Simulation summary

[r²SCAN] ZrMnNi₄ (F4̄3m, No. 216): elastic stiffness C11 = 282 GPa, elastic stiffness C12 = 131 GPa, elastic stiffness C44 = 101 GPa
[r²SCAN+rVV10] C20H10CoN12 (P-1): elastic stiffness C44 = 15.0 GPa, elastic stiffness C55 = 5.1 GPa, elastic stiffness C66 = 5.3 GPa, elastic stiffness C14 = -6.2 GPa, elastic stiffness C15 = -2.0 GPa, elastic stiffness C16 = 1.4 GPa
[r²SCAN] RhSiTe (P2₁/c, No. 14): elastic stiffness C46 = -22.3 GPa
[r²SCAN+rVV10] Cu2CdIn2Se5 (Cm): elastic stiffness C44 = 27.0 GPa, elastic stiffness C55 = 25.8 GPa, elastic stiffness C66 = 13.1 GPa, elastic stiffness C15 = -3.7 GPa, elastic stiffness C25 = -4.4 GPa, elastic stiffness C35 = 8.7 GPa
[r²SCAN+U] Ba3Cr2ZrO9 (C2): elastic stiffness C46 = 14.9 GPa
[r²SCAN+rVV10] C₁₈H₁₀BrFNNiS₁₀ (P1, No. 1): elastic stiffness C24 = -6.1 GPa, elastic stiffness C25 = 3.1 GPa, elastic stiffness C26 = -3.3 GPa, elastic stiffness C34 = -4.9 GPa, elastic stiffness C35 = 3.4 GPa, elastic stiffness C36 = -3.4 GPa
[r²SCAN] Y₃CoIn (P1̄, No. 2): elastic stiffness C44 = 31.6 GPa, elastic stiffness C55 = 21.9 GPa, elastic stiffness C66 = 25.0 GPa, elastic stiffness C14 = -4.6 GPa, elastic stiffness C15 = 0.2 GPa, elastic stiffness C16 = 1.9 GPa
[r²SCAN] Bi₃NbO₇ (P1̄, No. 2): elastic stiffness C44 = 50.5 GPa, elastic stiffness C55 = 65.6 GPa, elastic stiffness C66 = 38.8 GPa, elastic stiffness C14 = 5.6 GPa, elastic stiffness C15 = -2.6 GPa, elastic stiffness C16 = -12.9 GPa